Calculated properties

At the PBEsol level, La4Ga2N (space group I4/mmm) shows a bulk modulus K of 59 GPa.

According to PET-MAD-S 1.6 (machine-learned potential), Ta2NbWO6 (space group R3) has a bulk modulus K of 238 GPa.

According to HISS, YTiAl4 (space group F-43m, #216) has a bulk modulus K of 103 GPa.

According to PBEsol, Sc2AlF9 (space group P-3m1, #164) has a bulk modulus K of 105 GPa.

At the PBEsol level, Sc2CuRh3Si4 (space group C222, #21) shows a bulk modulus K of 166 GPa.

At the MACE-MPA-0 (machine-learned potential) level, ordered Pt2Ge0.5Si0.5 (space group P4/mmm, #123) shows a bulk modulus K of 167 GPa.

According to PET-MAD-S 1.6 (machine-learned potential), V2Pt3Ir3 (space group P-6m2, #187) has a bulk modulus K of 281 GPa.

According to PBEsol, Sn2CSi5 (space group P-42m, #111) has a bulk modulus K of 85 GPa.

At the rVV10 level, Hf2PtSe3Te3 (space group Cm, #8) shows a bulk modulus K of 31 GPa.

According to SevenNet-0 (machine-learned potential), B6N5As (space group Pmm2, #25) has a bulk modulus K of 241 GPa.

According to MACE-MPA-0 (machine-learned potential), LaYCuZn (space group P4mm, #99) has a bulk modulus K of 54 GPa.

At the PBEsol level, ZrNiAgAl (space group P-6m2) shows a bulk modulus K of 141 GPa.

According to MACE-MPA-0 (machine-learned potential), RhPt2Sn (space group P4/mmm, #123) has a bulk modulus K of 198 GPa.

At the vdW-DF2 level, ordered Cs0.5Rb0.5NaS (space group P4mm, #99) shows a bulk modulus K of 22 GPa.

At the LDA level, ordered PbGe0.75Sn0.25 (space group P3m1, #156) shows a bulk modulus K of 44 GPa.

At the PBEsol level, PdPtGe (space group P63mc) shows a bulk modulus K of 172 GPa.

According to MACE-MPA-0 (machine-learned potential), CdZn3Te3Se (space group Pmm2) has a bulk modulus K of 43 GPa.

At the r2SCAN level, chalcopyrite CuGaSe2 (space group I-42d, #122) (at 2 GPa) shows a bulk modulus K of 79 GPa. In experiments on CuGaSe2 (chalcopyrite, I-42d) at ambient pressure, the bulk modulus is 71 GPa.

At the HSE06 level, La3ZnGa2 (space group P4/mmm, #123) shows a bulk modulus K of 52 GPa.

At the PBEsol level, VTi2SiC4 (space group P3m1, #156) shows a bulk modulus K of 191 GPa.

At the PET-OMat-S (machine-learned potential) level, Ba4CaSc3Sb4 (space group I-42m, #121) shows a bulk modulus K of 27 GPa.

According to PET-OMat-S (machine-learned potential), La3PdAl3Si2 (space group P-62m, #189) has a bulk modulus K of 74 GPa.

According to PBEsol, CaY2AlO (space group P4/mmm, #123) has a bulk modulus K of 79 GPa.

At the PBEsol level, TaV3CN (space group Imm2, #44) shows a bulk modulus K of 229 GPa.

At the PET-OMAD-S (machine-learned potential) level, IrPt2 (space group P-3m1, #164) shows a bulk modulus K of 292 GPa.

At the HSE06 level, TaNbV (space group Imma, #74) shows a bulk modulus K of 207 GPa.

According to PET-OMat-S (machine-learned potential), Ba2IrPdO6 (space group Fm-3m, #225) (remark: not the ground state) has a bulk modulus K of 119 GPa.

According to PBEsol, SrAlF6 (space group Fm-3m, #225) has a bulk modulus K of 51 GPa.

At the PBEsol level, AcCuSO6 (space group P312) shows a bulk modulus K of 148 GPa.

According to PET-MAD-S 1.6 (machine-learned potential), Al4InNPAs3 (space group Cm, #8) has a bulk modulus K of 80 GPa.

At the PBEsol level, Co3PtSi4 (space group R3, #146) shows a bulk modulus K of 233 GPa.

At the PET-MAD-S 1.6 (machine-learned potential) level, ordered InP0.4As0.2Sb0.4 (space group R3m, #160) shows a bulk modulus K of 53 GPa.